Computed values

At the B2GP-PLYP-D3(BJ)//ωB97X-D3(BJ) level, the gas-phase dissociative ionization e⁻ + ZnEt(OMe) → Zn(OMe)⁺ + C2H5 + 2 e⁻ (remark: not checked against measurements) shows a thermochemical threshold energy at 0 K of 11.25 eV.
At the CCSD(T)//ωB97X-D3(BJ) level, dissociative electron attachment to gas-phase IrF(NH<sub>2</sub>) producing IrF⁻ and NH<sub>2</sub> (remark: not checked against measurements; a ground state's spin is unsure) shows a thermochemical threshold energy at 0 K of 1.93 eV.
According to ωB97M-V//ωB97X-D3(BJ), the gas-phase dissociative electron attachment e⁻ + ZnEt(NHtBu) → ZnEt⁻ + NHtBu (remark: not checked against measurements) has a thermochemical threshold energy at 0 K of 2.55 eV.
According to ωB97M-V//ωB97X-D3(BJ), electron-impact ion-pair formation from gas-phase SbO<sub>2</sub>Br giving SbOBr⁺ and O⁻ (remark: not checked against measurements; unsure, as CCSD(T) disagrees) has a thermochemical threshold energy at 0 K of 10.34 eV.
At the CCSD(T)//ωB97X-D3(BJ) level, the RuBr⁺ + Br + 2e⁻ channel in electron ionization of gaseous RuBr<sub>2</sub> (remark: not checked against measurements) shows a thermochemical threshold energy at 0 K of 11.45 eV.
According to ωB97M-V//ωB97X-D3(BJ), the gas-phase dissociative ionization e⁻ + Al(vinyl)Cl2 → Al(vinyl)Cl + Cl⁺ + 2 e⁻ (remark: not checked against measurements) has a thermochemical threshold energy at 0 K of 18.19 eV.
At the CCSD(T)//ωB97X-D3(BJ) level, the RuBr<sub>2</sub>⁻ + Cl dissociation channel of electron attachment to an isolated RuClBr<sub>2</sub> molecule (remark: not checked against measurements) shows a thermochemical threshold energy at 0 K of -0.33 eV.
At the B2GP-PLYP-D3(BJ)//ωB97X-D3(BJ) level, the gas-phase ion-pair formation e⁻ + GaMe3(C2H4) → GaMe3⁻ + C2H4⁺ + e⁻ (remark: not checked against measurements) shows a thermochemical threshold energy at 0 K of 10.69 eV.